DFT results

| compound | case | method | remark | result |
|---|---|---|---|---|
| α-quartz SiO2(0001) with 9.7 geminal silanols per nm², after adding 5.6 HF per nm² | one impact of a neutral 25 eV Ar atom, incident along the normal, aimed at a point 0.1 Å from the highest Si atom, on a line that passes 0.63 Å from O 3.1 Å above the top and 0.63 Å from H 2.6 Å above the top, slab at 0 K, depths below the host's highest atom, negative above it | r²SCAN molecular dynamics | one trajectory, not a mean | projectile d<sub>NN</sub> (t = 1.2 fs) 3.33 Å; projectile d<sub>NN</sub> (t = 7.1 fs) 2.70 Å; projectile d<sub>NN</sub> (t = 13 fs) 2.10 Å; projectile d<sub>NN</sub> (t = 20.4 fs) 1.69 Å; projectile d<sub>NN</sub> (t = 30.3 fs) 2.14 Å; projectile d<sub>NN</sub> (t = 41.2 fs) 2.24 Å |
| clean TiN(100) surface | one impact of a neutral 25 eV Ar atom, θ<sub>in</sub> = 0°, aimed 0.1 Å from the topmost atom, here N, along a line 0.10 Å from N in the top level and 0.10 Å from Ti 2.2 Å below the top level, surface at 0 K, depth below the host's top atom, negative if above | r²SCAN molecular dynamics | one trajectory, not a mean | projectile d<sub>NN</sub> (t = 54.3 fs) 2.35 Å; projectile d<sub>NN</sub> (t = 70.4 fs) 2.72 Å; projectile d<sub>NN</sub> (t = 83.9 fs) 3.04 Å; projectile d<sub>NN</sub> (t = 97.6 fs) 3.39 Å; projectile d<sub>NN</sub> (t = 124 fs) 3.72 Å; projectile d<sub>NN</sub> (t = 138.6 fs) 3.78 Å |
| Si(111) with one chemisorbed chlorine atom on every atop site | one impact of a neutral 25 eV Ar atom, normal incidence, impact parameter 1.72 Å to Cl (2.1 Å above the top) and 1.72 Å to Si (at the top), slab at 0 K, depths below the host's highest atom, negative above it | r²SCAN molecular dynamics | one trajectory, not a mean | projectile d<sub>NN</sub> (t = 40.6 fs) 2.28 Å; projectile d<sub>NN</sub> (t = 49.3 fs) 1.74 Å; projectile d<sub>NN</sub> (t = 53.8 fs) 1.68 Å; projectile d<sub>NN</sub> (t = 77.1 fs) 2.55 Å; projectile d<sub>NN</sub> (t = 120.6 fs) 2.96 Å; projectile d<sub>NN</sub> (t = 174.6 fs) 3.43 Å |
| ML WS<sub>2</sub> | one impact of a neutral 5 eV Cl atom, along the surface normal, aim point offset 0.1 Å from the uppermost W atom, line of flight 1.77 Å from a top-layer S and 1.80 Å from a second top-layer S, substrate at 0 K, depths positive below the host's highest atom, negative above | r²SCAN molecular dynamics | one trajectory, not a mean | projectile d<sub>NN</sub> (t = 95.7 fs) 2.52 Å; projectile d<sub>NN</sub> (t = 113.1 fs) 2.72 Å; projectile d<sub>NN</sub> (t = 130.5 fs) 3.28 Å; projectile d<sub>NN</sub> (t = 148.6 fs) 4.00 Å |